formula  space group  case  theory  remark  result
GeMgN2  P3m1, #156  uniaxial strain ε = +1.5% along [0001]  LDA  -  strain energy 2.253 meV atom⁻¹; uniaxial stress (tension positive) 4.108 GPa
F6InY  P4/mmm, #123  ε_biax = +1.5% in the (110) plane  PET-MAD-S 1.6 (machine-learned potential)  -  strain energy 3.516 meV atom⁻¹; mean in-plane stress σ∥ (positive = tensile) 1.922 GPa
SrZrO3  Pnma  -1% uniaxial strain along [010]  PET-OMat-S+D3(BJ) (machine-learned potential)  -  strain energy 0.987 meV atom⁻¹; uniaxial stress (tension positive) -2.290 GPa
SSeSn  C2/m, #12  uniaxial strain ε = -2.25% along [010]  PBE+D3(BJ)  -  strain energy 4.062 meV atom⁻¹; uniaxial stress (tension positive) -2.433 GPa
C2CuFe7  P4/mmm, #123  ε_biax = -1% in the (001) plane  PBE  doubtful: it includes the strain energy of another functional's geometry  strain energy 24.01 meV atom⁻¹
C  -  2D form, in-plane strain: +3%, biaxial  GFN1-xTB (tight binding)  -  strain energy 64.95 meV atom⁻¹; average in-plane stress (tensile positive) 12.35 N/m
R8 Ge  -  ε_biax = +2% in the (0001) plane  PET-OMAD-S (machine-learned potential)  -  strain energy 5.889 meV atom⁻¹; mean in-plane stress σ∥ (positive = tensile) 2.230 GPa
Pt2S6Sn  P-31m, #162  ε_biax = -2% in the (0001) plane  PBE+D3(BJ)  -  strain energy 9.524 meV atom⁻¹; mean in-plane stress σ∥ (positive = tensile) -3.776 GPa